Computed values

compound & case & functional & remark & energy difference from the wurtzite film, E − E_film(wurtzite) [meV per formula unit] \\
\hline
layered hexagonal (held flat) GaN with Sc on 8.33% of the cation sites & clamped to the wurtzite phase's (0001) plane at +3% biaxial strain, one quasi-random Ga44Sc4N48 cell & GGA-PBEsol & not checked against measurements & 348.8 \\
yttrium-doped Al0.67Sc0.33N, hexagonal BN-like polymorph with planarity enforced, 8.33% cation-site doping & in-plane lattice fixed to that of wurtzite (0001) at 0% biaxial strain, one Al28Sc16Y4N48 special quasirandom structure & r²SCAN & not checked against measurements & 234.0 \\
scandium-doped AlN, hexagonal BN-like polymorph with planarity enforced, 27.1% cation-site doping & in-plane lattice fixed to that of wurtzite (0001) at -1% biaxial strain, one Al35Sc13N48 special quasirandom structure & HSE06 on r²SCAN+rVV10 geometries & not checked against measurements & 345.3 \\
boron-doped GaN, hexagonal BN-like polymorph with planarity enforced, 16.7% cation-site doping & in-plane lattice fixed to that of wurtzite (0001) at +1% biaxial strain, one Ga40B8N48 special quasirandom structure & LDA & not checked against measurements & 413.6 \\
scandium-doped AlN, hexagonal BN-like polymorph with planarity enforced, 16.7% cation-site doping & in-plane lattice fixed to that of wurtzite (0001) at +3% biaxial strain, one Al40Sc8N48 special quasirandom structure & r²SCAN+rVV10 & not checked against measurements & 134.7 \\
scandium-doped GaN, hexagonal BN-like polymorph with planarity enforced, 25% cation-site doping & in-plane lattice fixed to that of wurtzite (0001) at +2% biaxial strain, one Ga36Sc12N48 special quasirandom structure & GGA-PBEsol & not checked against measurements & 262.9 \\
gadolinium-doped GaN, hexagonal BN-like polymorph with planarity enforced, 8.33% cation-site doping & in-plane lattice fixed to that of wurtzite (0001) at +2% biaxial strain, one Ga44Gd4N48 special quasirandom structure & LDA & not checked against measurements & 417.5 \\
layered hexagonal (held flat) GaN & clamped to the wurtzite phase's (0001) plane at -1% biaxial strain & HSE06 on r²SCAN+rVV10 geometries & not checked against measurements & 636.0 \\
lutetium-doped AlN, hexagonal BN-like polymorph with planarity enforced, 33.3% cation-site doping & in-plane lattice fixed to that of wurtzite (0001) at -3% biaxial strain, one Al32Lu16N48 special quasirandom structure & LDA & not checked against measurements & 507.9 \\
layered hexagonal (held flat) AlN with Sc on 50% of the cation sites & clamped to the wurtzite phase's (0001) plane at -2% biaxial strain, one quasi-random Al24Sc24N48 cell & r²SCAN & not checked against measurements & 213.1 \\
gallium-doped Al0.75Sc0.25N, hexagonal BN-like polymorph with planarity enforced, 16.7% cation-site doping & in-plane lattice fixed to that of wurtzite (0001) at +3% biaxial strain, one Al28Sc12Ga8N48 special quasirandom structure & LDA & not checked against measurements & 116.9 \\
indium-doped AlN, hexagonal BN-like polymorph with planarity enforced, 16.7% cation-site doping & in-plane lattice fixed to that of wurtzite (0001) at 0% biaxial strain, one Al40In8N48 special quasirandom structure & r²SCAN+rVV10 & not checked against measurements & 508.9 \\